Task: estimate the transition-state theory on rev-vdW-DF2//r²SCAN+rVV10 result for the reaction [C2H2N3]* + HfCl4 → Cl* + [C2H2N3]HfCl3 at a full inhibitor layer of 1,2,4-triazole (bound by triazole + OH* → C2H2N3* + H2O; 3.4 per nm²), less one molecule per cell, on amorphous SiO₂ with 4.1 OH per 100 Å² of surface (1.45 nm² surface unit cell, gas-phase pressure of 10 Pa) (remark: not checked against measurements; one patch of a glass that a learned potential made; the slab has a lower form; with estimated vibrations).
Answer: log10 of the site-normalised net rate (s⁻¹) at 150 °C, parallel reactions not considered -5.4, log10 of the site-normalised net rate (s⁻¹) at 250 °C, parallel reactions not considered -2.6 and log10 of the site-normalised net rate (s⁻¹) at 350 °C, parallel reactions not considered -2.4